Task: estimate the DFT (LDA) result for Fe_Ni (next to 9 Ni and 3 Pt) in Pt3Ni5 (space group C2/m) (on 1 of 15 sublattice sites) (remark: doubtful: it includes the strain energy of another functional's geometry).
Answer: energy of substitution -0.5 eV

Q: What does hybrid DFT (HSE06) give for CaHfO3 (space group Imma)?
A: The calculated widest DOS gap near the Fermi level EF is 5.716 eV and the calculated energy of the lowest unoccupied state relative to the highest occupied state is 5.716 eV.

Task: estimate the HSEsol result for B4PAsSb2 (space group I-42m).
Answer: calculated widest DOS gap near the Fermi level EF 1.284 eV and calculated energy of the lowest unoccupied state relative to the highest occupied state 1.284 eV

Task: estimate the HISS result for TaNb2Mo13 (space group P4/mmm).
Answer: enthalpy of mixing ΔH_mix from the Pm-3m end members Nb3Mo13 and Ta3Mo13 0.285 meV/atom

Task: estimate the DFT-PBEsol result for Vac_Al^× (site 1 of 2) in ScAl5N6 (space group P31m) (36-atom simulation cell, with respect to the elemental phases).
Answer: E_form 9.4 eV

Task: estimate the DFT-PBEsol result for Ru9Ir7 (space group P3m1).
Answer: bulk modulus 367 GPa

Q: What does HSEsol give for the (110) face of Ba2Zr3O8 (space group C2/m) (film 17.2 angstroms in thickness)?
A: The ionization potential is 6.0 eV.

Task: estimate the r2SCAN+D3(BJ) result for a sheet of Bi2O2ClBr (space group P4mm) (2 layers).
Answer: CBM effective mass 0.27 m_e

Q: What does DFT (LDA) give for In_Hg in ordered Cd0.75Hg0.25S0.75Se0.25 (space group Cm) (on 1 of 4 sublattice sites) (remark: doubtful: it includes the strain energy of another functional's geometry)?
A: The energy of substitution is -0.2 eV.

Task: estimate the DFT-PBEsol result for ZrRhAs (space group F-43m).
Answer: volume per atom 18 Å3/atom

Task: estimate the DFT (r2SCAN) result for Mn2VCo6Ge3 (space group Immm).
Answer: volumetric mass density 8.704 g/cc, mean nearest-neighbor separation 2.451 angstrom, unit-cell parameter a 4.048 angstrom, unit-cell parameter b 5.694 angstrom, unit cell dimension c 12.12 angstrom and average nearest-neighbor distance around Mn (CN = 8) 2.490 angstrom

Q: What does hybrid DFT (HSE06) give for Ag4CoIr3Te8 (space group R-3m)?
A: The calculated band-gap energy is 0.5 eV.

Q: What does DFT-PBEsol give for a (010) film of Mn2GeO4 (about 14 Å thick, with Mg for the outermost Mn)?
A: The calculated band-gap energy is 0.0 eV.

Task: estimate the HSE06+D3(BJ) result for Bi_Se (site 3 of 3) in ordered InSe0.75S0.25 (space group P6_3mc) (on 1 of 18 sublattice sites).
Answer: calculated widest DOS gap near the Fermi level EF 0.996 eV and calculated energy of the lowest unoccupied state relative to the highest occupied state 0.000 eV

Task: estimate the PET-MAD-S 1.6 (machine-learned potential) result for Y8Ti (space group I4/mmm).
Answer: formation enthalpy 0.2 eV/atom

Q: What does r2SCAN+rVV10 give for the (100) face of Fe2CoNi3 (space group Cmmm) (film 6.9 angstroms in thickness) (remark: doubtful)?
A: The spin polarization around the Fermi energy is -70.73 %.